Simulation summary

PET-OMat-S (machine-learned potential) predicts that Ca2Rh (I4/mcm) has a heat of formation of -0.34 eV atom⁻¹.

WC gives Ta4Ti5 (I4/mmm) (remark: doubtful: it includes the strain energy of another functional's geometry) a heat of formation of 0.09 eV atom⁻¹.

r²SCAN gives CuPtF6 (copper platinum fluoride) (P-1, triclinic) a heat of formation of -1.66 eV atom⁻¹.

LDA gives NbVIr10 (C2/m) (remark: doubtful: it includes the strain energy of another functional's geometry) a heat of formation of -0.33 eV atom⁻¹.

PET-MAD-S 1.6 (machine-learned potential) gives La4PtSeS2 (Imma) (Imma order with 46% unlike pairs) a heat of formation of -2.11 eV atom⁻¹.

PBEsol gives intermetallic NiCuAl (Imma, orthorhombic) a heat of formation of -0.10 eV atom⁻¹.

LDA predicts that C11H20P2O3 (P1, triclinic) (remark: doubtful: it includes the strain energy of another functional's geometry) has a heat of formation of -0.32 eV atom⁻¹.

PBEsol predicts that BeLi2GeSe4 (Ama2, orthorhombic) has a heat of formation of -0.64 eV atom⁻¹.

PET-OMat-S (machine-learned potential) predicts that Fe5Co3B8 (iron cobalt boride) (Cm, monoclinic) has a heat of formation of -0.36 eV atom⁻¹.

LDA predicts that intermetallic CrPt4Pd3 (I4/mmm, tetragonal) (remark: doubtful: it includes the strain energy of another functional's geometry) has a heat of formation of -0.11 eV atom⁻¹.

PBEsol predicts that TaAu5 (Cmmm) has a heat of formation of 0.04 eV atom⁻¹.

PET-OMat-S (machine-learned potential) predicts that intermetallic Mg4PtRh (Cmmm, orthorhombic) has a heat of formation of -0.52 eV atom⁻¹.